Computed values

| Compound | Space group | System | Functional | Calculated largest eigenvalue gap in the neighborhood of the Fermi level [eV] | Calculated electronic gap between occupied and empty levels [eV] |
|---|---|---|---|---|---|
| Cd4Mg2PTe7Zn2 | Cm, No. 8 | distant dopant pair | HSE06 | 1.831 | 0.000 |